Simulation summary

With LAK on r2SCAN geometries, we obtain for cubic SrTiO3 (Pm-3m) with Sb on 6.25% of the Ti sites (1.0×10²¹ cm⁻³) (periodic array of neutral dopants, at the undoped r2SCAN lattice, no spin-orbit coupling) (remark: the same calculation in HSE06 missed its lab check; forms that distort the whole host were lower) a Fermi level above the valence band edge of 2.829 eV, an optical effective mass of the electrons of 0.807 m_e and a unscreened plasma energy of 1.34 eV. Calculations on cubic SrTiO3 (Pm-3m) doped with La on 12.5% of the Sr sites (2.1×10²¹ cm⁻³) (periodic charge-neutral doping, pristine r2SCAN lattice constants, SOC not included) with r2SCAN meta-GGA (remark: the same calculation in HSE06 missed its lab check; forms that distort the whole host were lower) yield a Fermi level above the valence band edge of 2.727 eV, an optical effective mass of the electrons of 0.812 m_e and a unscreened plasma energy of 1.89 eV. With HSE06 on r2SCAN geometries, we obtain for Cl-doped rutile GeO2 (P42/mnm) with 2.08% of the O sites substituted (1.5×10²¹ cm⁻³) (periodic charge-neutral doping, pristine r2SCAN lattice constants, SOC not included) (remark: this method missed its lab check) a Fermi level above the valence band edge of 4.888 eV, a rise of the absorption edge of 1.408 eV, an optical effective mass of the electrons of 0.458 m_e and a unscreened plasma energy of 2.12 eV. With TASK on r2SCAN geometries, we obtain for bulk AlAs (F-43m) in which 3.12% of the aluminum sites are occupied by silicon (impurity density 6.8×10²⁰ cm⁻³) (periodic charge-neutral doping, pristine r2SCAN lattice constants, SOC not included) (remark: the same calculation in HSE06 missed its lab check) a Fermi level above the valence band edge of 2.690 eV, an optical effective mass of the electrons of 0.445 m_e and a unscreened plasma energy of 1.45 eV. With r2SCAN meta-GGA, we obtain for rhombohedral InGaZnO4 (R3m) with Re substituting for 11.1% of the In (1.4×10²¹ dopants per cm³) (periodically doped crystal, Ga and Zn segregated by layer, neutral dopants, cell held at the pristine r2SCAN size and shape, no spin-orbit interaction) (remark: the same calculation in HSE06 missed its lab check) a Fermi level above the valence band edge of 3.041 eV, a rise of the absorption edge of 1.303 eV, an optical effective mass of the electrons of 0.523 m_e and a unscreened plasma energy of 1.90 eV. Calculations on rhombohedral InGaZnO4 (R3m) with Br substituting for 2.78% of the O (1.4×10²¹ dopants per cm³) (Ga and Zn separated into different layers, periodic neutral dopants, 1Ga+3Zn neighbor site, undoped r2SCAN lattice parameters, site sym. m, w/o SOC) with TASK on r2SCAN geometries (remark: the same calculation in HSE06 missed its lab check) yield a Fermi level above the valence band edge of 4.035 eV, a rise of the absorption edge of 1.379 eV, an optical effective mass of the electrons of 0.471 m_e and a unscreened plasma energy of 2.00 eV.